Simulation summary

Formula & System & Functional & Remark & log10 of the high-pressure-limit rate constant (cm³ molecule⁻¹ s⁻¹) at 100 °C & log10 of the high-pressure-limit rate constant (cm³ molecule⁻¹ s⁻¹) at 200 °C & log10 of the high-pressure-limit rate constant (cm³ molecule⁻¹ s⁻¹) at 300 °C & log10 of the high-pressure-limit rate constant (cm³ molecule⁻¹ s⁻¹) at 400 °C \\
\hline
gas-phase protolysis Rh(acac)(cod) + HCl → Rh(cod)Cl + Hacac & Hacac: acetylacetone (enol), acac: acetylacetonate, cod: 1,5-cyclooctadiene & transition-state theory with Eckart tunneling on PW6B95-D3(BJ)//ωB97X-D3(BJ) & the same calculation in ωB97M-V missed its lab check on rates & -17.1 & -16.3 & -15.7 & -15.3 \\
gas-phase reaction CH3C(O)OH + SiH(NH2)3 → H2 + Si(NH2)3(OC(O)(CH3)) & second reactant: a molecular model of a hydride on nitride; surface modeled: silicon nitride & transition-state theory with Eckart tunneling on ωB97M-V//ωB97X-D3(BJ) & not checked against measurements & -25.8 & -23.7 & -22.3 & -21.3 \\
the gas-phase reaction Hf(MeCp)2(CH3)2 + Si(NH2)4 → Hf(MeCp)2(CH3)(NH2) + Si(CH3)(NH2)3 & second reactant: a molecular model of an amino group; surface modeled: silicon nitride & transition-state theory with Eckart tunneling on r2SCAN-D4//ωB97X-D3(BJ) & not checked against measurements; another of the model's groups binds in the highest saddle, which may lie too low; part of the path wasn't followed, so the barrier may be higher & -31.1 & -28.2 & -26.2 & -24.9 \\
the gas-phase reaction Si(CH3)3(NHSi(CH3)3) + cyclo[OSiH2OSiH2OSiH2] → Si(CH3)3(NHSiH2OSiH2OSiH2OSi(CH3)3) & second reactant: a molecular model of a siloxane ring of three Si; surface modeled: silica & transition-state theory with Eckart tunneling on r2SCAN-D4//ωB97X-D3(BJ) & not checked against measurements & -32.9 & -29.6 & -27.4 & -25.8 \\